We ran HSE06 hybrid DFT on W_Ga in zinc blende gallium monoarsenide (charge +1, spin 1, about Td symmetry, nucleus: Ga with 4 As at 2.45 to 2.46 Å, 8.01 Å from the atom with the most spin, mean of 12 alike) (remark: the isotropic part lacks core polarization) and found that its ⁶⁹Ga principal hyperfine coupling constant (smallest in magnitude) is 1.95 MHz, its ⁶⁹Ga principal hyperfine coupling constant (second largest in magnitude) is 1.96 MHz and its largest-magnitude principal value of the ⁶⁹Ga hyperfine tensor is 2.34 MHz. When As_N–Be_Ga in wurtzite gallium mononitride (#186) (charge 0, spin 1/2, about Cs symmetry, nucleus: Ga with 3 N at 1.92 to 1.94 Å and 1 As at 2.30 Å, 2.3 Å from the atom with the most spin, mean of 2 alike) is calculated with HSE06 hybrid DFT (remark: the isotropic part lacks core polarization), the ⁶⁹Ga principal hyperfine coupling constant (smallest in magnitude) is -21.8 MHz, the ⁶⁹Ga principal hyperfine coupling constant (second largest in magnitude) is -38.0 MHz and the largest-magnitude principal value of the ⁶⁹Ga hyperfine tensor is -39.1 MHz. When Te_O in monoclinic gallium sesquioxide (charge +1, spin 1/2, on the O site with 3 Ga at a mean 1.91 Å, about Cs symmetry, nucleus: Ga with 6 O at 1.94 to 2.10 Å, 4.37 Å from the atom with the most spin, mean of 2 alike) is calculated with HSE06 hybrid DFT (remark: this charge is never the stable one; the isotropic part lacks core polarization), the ⁶⁹Ga principal hyperfine coupling constant (smallest in magnitude) is 15.3 MHz, the ⁶⁹Ga principal hyperfine coupling constant (second largest in magnitude) is 15.6 MHz and the largest-magnitude principal value of the ⁶⁹Ga hyperfine tensor is 22.9 MHz.